First-principles data

Task: estimate the DFT-PBEsol result for a (010)-oriented triclinic RbSbF3Br surface (space group P-1, #2) (thickness t = 20.4 Å).
Answer: ionisation energy 5.97 eV

Q: What does HSEsol give for the (110) facet of cotunnite (PbCl2) (space group Pnma, #62) (thickness t = 5.4 Å)?
A: The ionisation energy is 7.52 eV.

Task: estimate the LAK result for a (001)-oriented orthorhombic ordered Ga0.2Al0.8N surface (space group Immm, #71) (thickness t = 21.7 Å).
Answer: ionisation energy 4.75 eV

Q: What does DFT (r2SCAN) give for a (11-20)-oriented rhombohedral CaLaPTe surface (space group R3m, #160) (thickness t = 10.8 Å)?
A: The ionisation energy is 3.97 eV.

Q: What does hybrid DFT (HSE06) give for a (010)-oriented orthorhombic ordered Hg0.4Zn0.6Se0.8Te0.2 surface (space group Imm2, #44) (thickness t = 6.3 Å)?
A: The ionisation energy is 5.28 eV.

Task: estimate the DFT (r2SCAN) result for the (010) surface of GaAlN2 (space group Cm) (7.9 Å film).
Answer: ionisation energy 5.91 eV

Task: estimate the DFT-PBEsol result for a (010)-oriented monoclinic AgZnInTe3 surface (space group Cm, #8) (thickness t = 6.7 Å).
Answer: ionisation energy 5.06 eV

Q: What does SCAN give for a (110)-oriented cubic TlCl surface (space group Fm-3m, #225) (thickness t = 11.2 Å)?
A: The ionisation energy is 5.65 eV.

Task: estimate the HISS+SOC result for a two-dimensional crystal of monoclinic NbSe2Br2 (space group C2/m, #12) (1-layer).
Answer: ionisation energy 6.24 eV

Q: What does DFT (r2SCAN) give for a (101)-oriented tetragonal CaSnS2 surface (space group P4/nmm, #129) (thickness t = 7.6 Å)?
A: The ionisation energy is 5.50 eV.

Task: estimate the HSE12 result for a (100)-oriented orthorhombic Cd2HgTe3 surface (space group Imm2, #44) (thickness t = 9.2 Å).
Answer: ionisation energy 5.80 eV

Q: What does r2SCAN+D3(BJ) give for a two-dimensional crystal of monoclinic AsSeCl (space group C2/m, #12) (2L)?
A: The ionisation energy is 6.18 eV.

Task: estimate the DFT (r2SCAN) result for a (010)-oriented monoclinic InBNP surface (space group Cm, #8) (thickness t = 6.0 Å).
Answer: ionisation energy 4.98 eV

Task: estimate the DFT-PBEsol result for a (100)-oriented tetragonal ordered CuIn0.5Al0.5Se2 surface (space group I-42m, #121) (thickness t = 14.2 Å).
Answer: ionisation energy 4.64 eV

Q: What does DFT-PBEsol give for a (10-11)-oriented trigonal RaAs2O6 surface (space group P-31m, #162) (thickness t = 10.4 Å) (remark: doubtful: the cell isn't fully relaxed)?
A: The ionisation energy is 6.68 eV.

Task: estimate the hybrid DFT (HSE06) result for a (110)-oriented monoclinic RbTlS surface (space group C2/m, #12) (thickness t = 4.2 Å).
Answer: ionisation energy 4.33 eV

Task: estimate the r2SCAN+rVV10 result for the (001) surface of Ba2PbF6 (space group Immm) (6.4 Å film).
Answer: ionisation energy 5.32 eV

Q: What does DFT (r2SCAN) give for a sheet of Mo2SSeTe2 (space group C2/m) (1 layer) (remark: doubtful)?
A: The ionisation energy is 5.90 eV.

Q: What does DFT (r2SCAN) give for a (010)-oriented monoclinic GaAlBAs3 surface (space group Cm, #8) (thickness t = 3.8 Å)?
A: The ionisation energy is 5.58 eV.

Task: estimate the DFT (r2SCAN) result for the (100) surface of Ca2MgAsSb (space group Cmc21) (6.6 Å film).
Answer: ionisation energy 3.93 eV

Task: estimate the r2SCAN+D3(BJ) result for a sheet of Mg2VI6 (space group C2/m) (2 layers).
Answer: ionisation energy 5.39 eV

Q: What does DFT (LDA) give for a (010)-oriented monoclinic Sr2Ag2ZrS5 surface (space group C2/m, #12) (thickness t = 5.8 Å)?
A: The ionisation energy is 4.93 eV.

Task: estimate the DFT (r2SCAN) result for a (010)-oriented orthorhombic Pb3Sn2Se5 surface (space group Immm, #71) (thickness t = 9.1 Å).
Answer: ionisation energy 4.41 eV

Q: What does hybrid DFT (HSE06) give for the (10-10) surface of MgSc2SnO6 (space group P-3m1) (8.7 Å film)?
A: The ionisation energy is 6.27 eV.

Task: estimate the mTASK result for a (001)-oriented tetragonal InAs surface (space group P42/mnm, #136) (thickness t = 4.3 Å).
Answer: ionisation energy 5.54 eV
As measured, InAs (F-43m) has an ionisation energy of 5.42 eV.

Q: What does DFT-PBEsol give for the (110) surface of Ag3TeSe4 (space group Pmn21) (11.0 Å film)?
A: The ionisation energy is 5.19 eV.

Task: estimate the hybrid DFT (HSE06) result for the (001) surface of LiRuO3 (space group Pnma) (10.0 Å film).
Answer: ionisation energy 6.24 eV

Task: estimate the rVV10 result for a sheet of Hf2SnSSe5 (space group Cm) (2 layers).
Answer: ionisation energy 5.96 eV

Q: What does WC give for a (110)-oriented triclinic CuV2O6 surface (space group P-1, #2) (thickness t = 9.6 Å)?
A: The ionisation energy is 7.80 eV.

Task: estimate the DFT-PBEsol result for a (001)-oriented orthorhombic Sr2La2O5 surface (space group Cmce, #64) (thickness t = 13.6 Å).
Answer: ionisation energy 3.99 eV

Task: estimate the DFT (r2SCAN) result for the (11-20) surface of CsLaTe2 (space group R3m) (4.7 Å film).
Answer: ionisation energy 5.00 eV

Task: estimate the DFT (r2SCAN) result for a (001)-oriented orthorhombic NaHF2 surface (space group Pnnm, #58) (thickness t = 8.6 Å).
Answer: ionisation energy 8.38 eV